Computed values

TiNiPt2 in Cmcm, #63 by r2SCAN meta-GGA -> total magnetic moment per atom 0.00 μ_B/atom
B2 ThSb by r2SCAN meta-GGA -> total magnetic moment per atom 0.35 μ_B/atom